Formula, Space group, System, Functional, Result, measured
Mg₃H₄F₂, "C2/m, No. 12", -, HSE06, calculated least direct gap 6.19 eV; density 1.40 g/cm³; energy above competing phases 49 meV/atom, -
Sc₂Zr₂MoTc₇, "R3m, No. 160", -, r²SCAN, volume 17.1 Å³/atom, -
Li₂BeF₄, "R3̄, No. 148", -, r²SCAN, electronic permittivity 1.78, -
NaTlI, "Cmcm, No. 63", -, "r²SCAN+rVV10, from the optical spectrum", plasma energy of the free electrons 4.32 eV, -
SrHf(BO3)2, R-3, -, r²SCAN, shear modulus 51 GPa, -
KSnBr₃, "R3c, No. 161", -, r²SCAN+rVV10, density 3.64 g/cm³; energy above competing phases 37 meV/atom; cohesive energy 3.04 eV/atom, -
CaAg₂, "Fd3̄m, No. 227", -, "phonons alone in r²SCAN, at 300 K", mean free path of electrons at 300 K in r2SCAN 11.4 nm, -
Na₂HfF₆, "P3̄1m, No. 162", "gap: HSE06, wavelength: 589, thickness: 500", "r²SCAN with independent particles and HSE06's gap, where absorption reaches 1 per μm", photon energy at which absorption reaches 1 per μm 9.83 eV, -
ReB2-type RuB₂, -, -, r²SCAN, formation energy -0.29 eV/atom, -
Ni₂In₃, "P3̄m1, No. 164", -, PBEsol, density 8.86 g/cm³; states at Fermi level 0.33 per eV per atom, -
ordered Ga₀.₅Al₀.₅, "Cmc2₁, No. 36", -, r²SCAN, density 4.13 g/cm³; energy above competing phases 53 meV/atom; states at Fermi level 0.15 per eV per atom, -
SnWO₄, "P2/c, No. 13", -, HSE06, calculated least direct gap 3.41 eV; density 6.28 g/cm³, "SnWO4 (β, cubic, P213): band gap 2.6 eV"
BaMg₂P₂, "I4/mmm, No. 139", -, r²SCAN, magnetic moment 0.00 μB/atom, -
Na3WN3, Cc, -, r²SCAN, "electronic permittivity 4.21; lowest optical vibration 53 cm⁻¹; highest vibration at Γ, with the longitudinal shift 1004 cm⁻¹; width of negative permittivity between 770 and 1250 cm⁻¹ 73 cm⁻¹", -
Li₃SbS₄, "I4̄2m, No. 121", "temperature: 300, doping: 19", scattering in proportion to the density of states in r²SCAN, "Seebeck coefficient with 10¹⁹ electrons per cm³ at 300 K, with scattering in proportion to the density of states -307 μV/K; Seebeck coefficient with 10¹⁹ holes per cm³ at 300 K, with scattering in proportion to the density of states 475 μV/K", -
K2(NO2)I, Cm, -, r²SCAN, formation energy -1.22 eV/atom, -
SnAsBr, "P3m1, No. 156", -, r²SCAN+rVV10, formation energy -0.23 eV/atom, -
NaAgSn₂Te₃, "R3m, No. 160", -, r²SCAN, electronic permittivity 19.58, -
KNa₂B₃O₆, "P2₁/c, No. 14", -, r²SCAN, density 2.49 g/cm³; energy above competing phases 14 meV/atom; cohesive energy 5.65 eV/atom, -
Rb₃TaO₄, "Pnma, No. 62", -, "HSE06, on the structure from r²SCAN+rVV10, of the electrons alone, at long wavelengths", refractive index in HSE06 1.593; birefringence in HSE06 0.002, -
LiZn₄N₃, "P3m1, No. 156", -, r²SCAN, calculated band gap 0.00 eV, -
LiZrOsSn, F-43m, -, r²SCAN, energy above competing phases 57 meV/atom; states at Fermi level 1.06 per eV per atom, -
MgZrF6, R-3, -, r²SCAN, static dielectric constant 5.6, -
BaTiOF4, C2, -, r²SCAN, magnetic moment 0.00 μB/atom, -
MoSb2O6, Fmm2, -, the Bethe-Salpeter equation (on r²SCAN's bands), binding energy of the lowest singlet exciton by the Bethe-Salpeter equation 0.382 eV, -
2H-PbI₂, "P3̄m1, No. 164", -, DD-r²SCANH with spin-orbit coupling, calculated band gap 2.53 eV, band gap 2.4 eV (approximate)
cubic K₂SiH₆, -, -, r²SCAN+rVV10, volume 12.6 Å³/atom, -
HgC₂N₃, "P1̄, No. 2", -, HSE06, calculated band gap 3.71 eV, -
PbCuScS₃, "Cmcm, No. 63", -, r²SCAN, electronic permittivity 10.22, -
TaGe₂, "I4/mcm, No. 140", -, r²SCAN+rVV10, formation energy 0.03 eV/atom, -
BaSr2SiO, Imma, -, HSE06, calculated band gap 0.55 eV, -
ordered Hg₀.₅Cd₀.₅S, "Ibam, No. 72", -, r²SCAN+rVV10, magnetic moment 0.00 μB/atom, -